Calculations on tetragonal ScRu2Ge2 in I4/mmm with hybrid DFT (HSE06) yield a bulk modulus B of 162 GPa. With r2SCAN+D4, we obtain for monoclinic K5RbBr6 in Cm a one-third of the trace of the high-frequency dielectric tensor of 2.451 and an orientationally averaged refractive index in the long-wavelength limit of 1.566. Calculations on the (0001) surface of Ir2CoAl4 in R-3m (13.3 Å film) with r2SCAN+rVV10 yield an E_vac − EF of 4.57 eV. Calculations on the (10-11) surface plane of rhombohedral LiSnAs in R-3m (film 10.8 angstroms in thickness) with DFT-PBEsol yield a surface energy per unit area of 0.41 J m⁻². With SevenNet-0 (machine-learned potential), we obtain for the (010) surface plane of orthorhombic HfGeSi2O8 in Cmm2 (film 9.5 angstroms in thickness) a surface energy per unit area of 0.93 J m⁻². With rev-vdW-DF2, we obtain for linzhiite (iron disilicide) a density of states within about 0.4 eV of the Fermi energy of 0.410 states/eV per atom. With hybrid DFT (HSE06), we obtain for the (11-20) surface plane of hexagonal La2AgSi3 in P-6m2 (film 6.3 angstroms in thickness) a computed VBM–CBM gap of 0.00 eV. Calculations on orthorhombic Ti3Ir2NiIn2Al in Amm2 with PET-OMat-S (machine-learned potential) yield a Voigt–Reuss–Hill shear modulus of 65.73 GPa, a polycrystalline Young's modulus (Hill) of 170.9 GPa, a ν (Hill average) of 0.300, a longitudinal sound velocity vl (polycrystalline) of 4.901 km/s, an isotropic aggregate VS of 2.620 km/s and a Debye temperature from elastic constants of 344.0 K. With DFT (r2SCAN), we obtain for the Va(P)[0] defect in monoclinic CaPt3P in Pm (30-atom cell, μi = μi(pure element)) an E_f of 2.29 eV. With DFT (LDA), we obtain for monoclinic Hf2Ta3VC6 in C2/m a density of states within about 0.4 eV of the Fermi energy of 0.327 states/eV per atom. Calculations on the (11-20) surface plane of rhombohedral GaAlSe3 in R3c (film 6.4 angstroms in thickness) with GW (G0W0 from r2SCAN) (remark: doubtful: the cells may differ in a second way, such as a distortion that only some of them made, so their differences needn't come from the stated change) yield a computed minimum direct band gap of 2.363 eV. With GAM, we obtain for orthorhombic Sc2S2Se in Immm (remark: doubtful) a directional harmonic mean hole mass ⟨1/mh*⟩⁻¹ of 0.361 m_e. Calculations on the (11-20) surface plane of rhombohedral Rh3Cu in R-3m (film 6.7 angstroms in thickness) with DFT (LDA) (remark: doubtful: it includes the strain energy of another functional's geometry) yield a surface energy per unit area of 2.99 J m⁻². With DFT-PBEsol, we obtain for rhombohedral trimanganese silicide in R-3m a density of states within about 0.4 eV of the Fermi energy of 1.103 states/eV per atom, a spin polarisation of the electronic states near the Fermi level of 51.39 %, a Voigt–Reuss–Hill shear modulus of 78.58 GPa, a polycrystalline Young's modulus (Hill) of 212.3 GPa, a C11 of 271.3 GPa and a C12 of 220.4 GPa. Calculations on Ge substituting for Si in Cu4NiSi2S7 in P1 (1 in 4) with DFT (r2SCAN) yield a density of states within about 0.4 eV of the Fermi energy of 0.302 states/eV per atom, a spin polarisation of the electronic states near the Fermi level of -26.23 %, a total magnetization of the cell of 3.791 μB and a largest local magnetic moment (spin contribution) of 1.090 μB. Calculations on BaSr2Ca4 in P3m1 with DFT (r2SCAN) yield a computed VBM–CBM gap of 0.00 eV.